Computed values

* α-cristobalite SiO₂(101) slab with single (Q3) silanols at a coverage of 4.9 nm⁻², surface O atom (bonded to H and Si, and to In of the adsorbate; donating an H bond to O; 0.1 Å below the adsorbate-free surface's top heavy atom) beside the adsorbed product of the step O-H* + InMe3 → O-InMe2* + CH4, coverage 0.61 per nm²: PBEsol ΔSCF on r2SCAN+rVV10 geometries (remark: its lab check passed, but had no case like this; the product may have lower forms) O 1s core-level binding energy (CLBE, from the surface's pre-adsorption vacuum level, aligned to one measured peak) 538.97 eV, O 1s binding energy shift relative to the substrate peak 1.03 eV